Computed values

Compound	System	Theory	Remark	Additional specific resistance due to the solute [fΩ m²]	Resistance-area product [fΩ m²]	Average electron reflection coefficient [%]	Landauer G/A [×10¹⁵ S/m²]
P-decorated Σ9 (114)[1-10] symmetric tilt grain boundary in bcc Mo	taking the place of molybdenum atoms, 4.75 solute atoms per square nanometre	PBEsol + Landauer transport	the same calculation in r2SCAN missed its lab check on pure metals' clean boundaries; may not be converged	0.34	1.18	59.9	0.5081
Ru impurity in a Σ3 [1-10](112) symmetric tilt boundary of FCC Cu	taking the place of copper atoms, 1.6 solute atoms per square nanometre	LAK + Landauer transport	the same calculation in r2SCAN missed its lab check on pure metals' clean boundaries; may not be converged	0.211	0.320	26.5	0.8270
Ti at the symmetric tilt GB in hcp Ru with boundary plane (11-24) and tilt axis [1-100]	taking the place of ruthenium atoms, 1.55 solute atoms per square nanometre	PBEsol + Landauer transport	the same calculation in r2SCAN missed its lab check on pure metals' clean boundaries; may not be converged	-0.020	0.721	55.8	0.7746
S solute at the Σ9 (221)[1-10] STGB in fcc Ir	taking the place of iridium atoms, 4.51 solute atoms per square nanometre	PBEsol + Landauer transport	the same calculation in r2SCAN missed its lab check on pure metals' clean boundaries; may not be converged	0.162	0.772	60.4	0.7821
W replacing Ni at a (110) twin boundary in NiSi (MnP-type)	areal solute density 1.47 atoms/nm²	PBEsol + Landauer transport	the same calculation in r2SCAN missed its lab check on pure metals' clean boundaries; may not be converged	0.39	1.54	48.8	0.3161
interstitial H at the Σ5 (310)[001] symmetric tilt grain boundary in fluorite CoSi2	areal solute density 1.12 atoms/nm²	PBEsol + Landauer transport	the same calculation in r2SCAN missed its lab check on pure metals' clean boundaries; a lower structure may exist; may not be converged	0.16	2.38	65.8	0.2761
Σ3 (112)[1-10] symmetric tilt grain boundary of CsCl-structured NiAl with substitutional Mn on Ni sites	areal solute density 1.24 atoms/nm²	PBEsol + Landauer transport	the same calculation in r2SCAN missed its lab check on pure metals' clean boundaries; what a magnetic solute adds depends strongly on the functional; may not be converged	0.156	0.437	31.5	0.7203
manganese substituted on the Al sublattice at the symmetric (112)[1-10] tilt grain boundary in θ-CuAl2	areal solute density 1.21 atoms/nm²	PBEsol + Landauer transport	the same calculation in r2SCAN missed its lab check on pure metals' clean boundaries; may include another fault beside the boundary; a lower structure may exist; what a magnetic solute adds depends strongly on the functional; may not be converged	0.105	0.621	38.9	0.6273
Ta occupying Al sites at a symmetric tilt boundary in CsCl-type RuAl (Σ = 5, boundary plane (310), tilt axis [001])	areal solute density 1.18 atoms/nm²	PBEsol + Landauer transport	the same calculation in r2SCAN missed its lab check on pure metals' clean boundaries; the solute hardly binds there; the solute's site lies off the boundary plane; may not be converged	0.040	2.29	75.0	0.3279
Ta at the grain boundary of a Σ5 (001) twist bicrystal of fcc Rh	taking the place of rhodium atoms, 1.38 solute atoms per square nanometre	LAK + Landauer transport	the same calculation in r2SCAN missed its lab check on pure metals' clean boundaries; may not be converged	0.044	0.419	50.1	1.197
Ta occupying Ti sites at the (011) twin plane in C54 TiSi2	coverage of 0.88 solute atoms per nm², with c the longest axis and a the shortest	r2SCAN + Landauer transport	this method missed its lab check on pure metals' clean boundaries; the solute hardly binds there; the solute's site lies off the boundary plane; may not be converged	0.051	0.877	34.9	0.3981